Computed values

Calculations on the gas-phase ligand-exchange reaction MoOCl3 + Si2H6 → MoH(O)Cl2 + SiH3SiH2Cl with ωB97X-D3(BJ) yield a Mo-H distance (new bond in the first product) of 1.66 Å, a Mo-H Mayer bond order (new bond in the first product) of 0.95, a Hirshfeld charge on the Mo in the first product of 0.72 e, a Si-Cl distance (new bond in the second product) of 2.06 Å, a Si-Cl Mayer bond order (new bond in the second product) of 1.11 and a Hirshfeld charge on the Si at the reaction site in the second product of 0.25 e.
With r2SCAN-D4/SMD//B3LYP-D4, we obtain for Ge–Si bond cleavage in Ge(SiH3)2(OH)-SiH3 (a cluster model of SiGe) by F⁻ in aqueous solution (3 further explicit waters, etchant at 1 mol/L, associative path) (remark: this method missed its lab check; no saddle was found, so a constrained structure stands in for it) a Gibbs energy of the first transition state relative to the separated reactants (Ge-F forms, 25 °C) of 63.1 kJ/mol.
Calculations on a supported Ru_3 cluster on bare c-TaN(100) with a distorted substrate (lowest heaped or upright form) with DFT (PBEsol) (remark: a soft, vacancy-free slab, unlike the real crystal) yield a shortest Ru-Ru distance within the cluster of 2.32 Å, a shortest distance to a surface N atom of 1.99 Å, a net Bader charge on the cluster of -0.80 e, a net Hirshfeld spin moment on the cluster of 1.6 μB and an adhesion energy against the free cluster frozen in this shape (positive if bound) of 7.85 eV.
With PBEsol on r2SCAN geometries, we obtain for an added Ge atom in a-Si3N4 (charge +4, Fermi level at mid-gap, mean over cells' lowest sites) (remark: not checked against measurements; a learned potential made the glass; the guest binds to a flaw of the glass in some cells) a solution energy (against bulk Ge) of 6.08 eV and a solution energy (against a free Ge atom) of 1.93 eV.
Calculations on the initial uptake of (1-ethyl-1,4-cyclohexadiene)(ethylbenzene)ruthenium after the inhibitor aniline (100 Pa; a full layer wherever it stays) on clean Ru(0001) surface versus an a-SiO2 surface with 4.1 OH groups per nm² (precursor at 10 Pa) with transition-state theory on optB88-vdW//r2SCAN+rVV10 (no better than guessing on published processes) (remark: r2SCAN+rVV10 missed its lab check on sticking probabilities; first steps on ideal surfaces, not a film's selectivity; one patch of a glass that a learned potential made; the reference surface relaxed to a lower form; the slab has a lower form; this approach missed its lab check on selectivity; uptake on Ru(0001) is rough; uptake on SiO2 is rough) yield a log10 of the uptake rate on Ru(0001) over that on SiO2 (150 °C) of -6.7.
With PBE0-D3(BJ)//ωB97X-D3(BJ), we obtain for the gas-phase protolysis Rh(Me-amd)(CO)2 + CH3OH → Rh(CH3O)(CO)2 + HMe-amd (HMe-amd: N,N'-dimethylacetamidine, Me-amd: N,N'-dimethylacetamidinate) (remark: the same calculation in ωB97M-V missed its lab check on activation energies; the saddle lies below the separated products) an activation enthalpy at 298 K (from separated reactants, singlet path) of 16.8 kJ/mol.
With rev-vdW-DF2//r2SCAN+rVV10, we obtain for the reaction [C4H11O2Si]* + Ru(tmm)(CO)3 → [C4H11O2Si]Ru(tmm)(CO)2* + CO (Ru(tmm)(CO)3 = tricarbonyl(trimethylenemethane)ruthenium) at a full inhibitor layer of butyltrihydroxysilane (bound by Si(nBu)(OH)3 + H* → SiC4H11O2* + H2O; 2.8 per nm²) on a-SiO2 with an OH site density of 4.1 sites/nm² (1.45 nm² cell) (remark: not checked against measurements; one patch of a glass that a learned potential made; the separated products may be too high; the slab has a lower form) a reaction energy (from the separated reactants to the separated products) of 1.02 eV.
Calculations on the N-for-O substitution in amorphous In-Ga oxide with 1 In to every 2 Ga (charge +1, as N bonded to an O, with O bonded to Ga at 1.87 Å, In at 2.21 Å, and N bonded to Ga at 1.94 Å, In at 2.20 Å, In at 2.28 Å) with r2SCAN meta-GGA (remark: a learned potential made the glass) yield a O-N bond length of 1.500 Å, a highest harmonic wavenumber of the defect's atoms, with the host held of 832 cm-1, a Bader charge of that O of -0.89 e and a Bader charge of that N of -0.89 e.
With transition-state theory on optB88-vdW//r2SCAN+rVV10, we obtain for the reaction HfCl4 → HfCl3* + Cl* at a full inhibitor layer of aniline (bound by aniline → aniline*; 1.8 per nm²) on clean Pt(111) (1.67 nm² cell, gas at 10 Pa) (remark: not checked against measurements; from a constrained structure, not a true saddle; the top may be a constrained point on the way into the layer; with estimated vibrations) a Arrhenius activation energy of the reaction from the adsorbed state (250 °C) of 0.47 eV, a log10 of the rate constant of the reaction from the adsorbed state in s⁻¹ (250 °C) of 9.0, a log10 of the reverse rate constant in s⁻¹ (250 °C) of 4.2 and a log10 of the forward rate per site in s⁻¹, ignoring the reverse reaction (250 °C) of 4.1.
With r2SCAN+rVV10, we obtain for (1-ethyl-1,4-cyclohexadiene)(ethylbenzene)ruthenium adsorbed on a full inhibitor layer of (dimethylamino)trimethylsilane (bound by SiMe3(NMe2) → SiC5H14N* + ½ H2; 1.9 per nm²), less one molecule per cell, on clean Ru(0001) (1.57 nm² cell) (remark: not checked against measurements) a molecular adsorption energy (negative if bound) of -1.73 eV.
With detailed balance with unit sticking on optB88-vdW//rev-vdW-DF2, we obtain for the AlF2I adsorbate on the Al/Rh-terminated RhAl(110) facet (remark: the same calculation in rev-vdW-DF2 missed its lab check on binding energies; a pose with a barely broken bond is lower; some starts fell apart, so it may be short-lived) a log10 of the desorption rate constant in s⁻¹ (200 °C) of -4.2, a log10 of the desorption rate constant in s⁻¹ (300 °C) of -0.4 and a log10 of the desorption rate constant in s⁻¹ (400 °C) of 2.2.
With r2SCAN meta-GGA, we obtain for vacancy-trapped hydrogen in Ti (space group P6_3/mmc) (H next to 5 Ti) (remark: rough, from a coarse k-mesh) a relaxation volume of -3.4 Å³.
With r2SCAN+rVV10, we obtain for wurtzite AlN with Ca on 2.08% of the cation sites and O on 2.08% of the anion sites (stress-free, one quasi-random Al47CaN47O cell) an effective coordination number of O of 3.5 and a mean bond length of O of 1.898 Å.
Calculations on MeNH2 adsorbed on Si(111), with one H on each top Si atom (coverage 0.87 per nm², intact) with r2SCAN+rVV10 yield a net Bader charge on the adsorbate of 0.01 e and a vacuum level shift on adsorption of -0.41 eV.
With rev-vdW-DF2, we obtain for substitutional Si at the Sc site 4.9 Å below the Al/Sc-terminated Al3Sc(111) surface (remark: this method missed its lab check on pure metals) a substitution energy (Si taken from solid Si, Sc returned to solid Sc) of 3.10 eV.
Calculations on gaseous CoOBr2 (name: dibromooxocobalt) with PBE0-D3(BJ)//ωB97X-D3(BJ) yield an electronic energy of the sextet relative to the quartet of 0.32 eV.